Computed values

SrMgIrO6 (P312) | DFT-r2SCAN | calculated band-gap energy (incl. SOC): 0.00 eV
hexagonal Bi2TlRbCs4 (P-6m2) | DFT-HSE06 | calculated band-gap energy (incl. SOC): 0.13 eV
cubic Co2Ta4N (Fd-3m) | DFT-r2SCAN | calculated band-gap energy (incl. SOC): 0.00 eV
tetragonal IrZrLa2P2O2 (P-4m2) | DFT-r2SCAN | calculated band-gap energy (incl. SOC): 0.00 eV
orthorhombic Sn2GaIn2Mg (Ibam) | DFT-r2SCAN | calculated band-gap energy (incl. SOC): 0.00 eV
tetragonal Al8GaAu4Sr (P4mm) | DFT-r2SCAN | calculated band-gap energy (incl. SOC): 0.00 eV
tetragonal Ta2AgO6 (P4/mmm) | DFT-r2SCAN | calculated band-gap energy (incl. SOC): 0.00 eV
Rb2UTa3O12 (R-3m) | DFT-r2SCAN | calculated band-gap energy (incl. SOC): 0.00 eV
tetragonal BiTi2Zr2Sb (I4mm) | DFT-r2SCAN | calculated band-gap energy (incl. SOC): 0.00 eV
tetragonal BiGa4Au3Sr2 (P-4m2) | DFT-r2SCAN | calculated band-gap energy (incl. SOC): 0.00 eV
monoclinic Pu2PaCs3Se6 (C2/m) | r²SCAN+rVV10 | calculated band-gap energy (incl. SOC): 0.00 eV
hexagonal IrMnSi (P-62m) | DFT-r2SCAN | calculated band-gap energy (incl. SOC): 0.00 eV
tetragonal Sn5Te4Se (I4/mmm) | r²SCAN+rVV10 | calculated band-gap energy (incl. SOC): 0.00 eV
orthorhombic Ga2NiHf (Cmcm) | DFT-r2SCAN | calculated band-gap energy (incl. SOC): 0.00 eV
tetragonal IrNiO4 (I41md) | r²SCAN+U | calculated band-gap energy (incl. SOC): 0.00 eV
CoIr3 (P-6m2) | DFT-r2SCAN | calculated band-gap energy (incl. SOC): 0.00 eV